compound & symmetry & system & method & remark & highest zone-center phonon [cm-1] & experiment \\
\hline
In1 Lu1 Sn2 & P4/nmm & - & DFT (PBEsol) & without LO-TO splitting & 142 & - \\
Mg2AsSb3 & Cmc21 & - & SevenNet-l3i5 (machine-learned potential) & without LO-TO splitting & 232 & - \\
La2 O6 Pb1 Sr1 & R-3 & - & MACE-MPA-0 (machine-learned potential) & without LO-TO splitting & 546 & - \\
Ag2 O2 Pd1 & Immm & - & DFT (PBEsol) & without LO-TO splitting & 476 & - \\
Sn3Ge2SiN8 & R3m & - & PET-OMat-S (machine-learned potential) & without LO-TO splitting & 742 & - \\
UAsTe & P4/nmm & +1.5% biaxial strain in the (001) plane & DFT (r2SCAN) & doubtful; without LO-TO splitting & 176 & - \\
ordered InP0.2As0.8 & Imm2 & - & MACE-MPA-0 (machine-learned potential) & without LO-TO splitting & 303 & - \\
Co1 La6 Sn2 & P-62m & - & PET-OMat-S (machine-learned potential) & without LO-TO splitting & 122 & - \\
NaC9H7O7 & P-1 & -1.5% uniaxial strain along [001] & DFT (r2SCAN) & without LO-TO splitting & 3610 & - \\
CH2ClI & Pna2_1 & - & rVV10 & without LO-TO splitting & 3121 & - \\
gray arsenic & R-3m & under biaxial strain of -1.2% in the (0001) plane & r2SCAN+D3(BJ) & without LO-TO splitting & 264 & unstrained As (R-3m): highest zone-centre phonon = 257 cm⁻¹ (A1g mode, crystalline As, Raman spectroscopy) \\
Ni4 Ti5 W1 & P4/mmm & - & MACE-MPA-0 (machine-learned potential) & without LO-TO splitting & 273 & - \\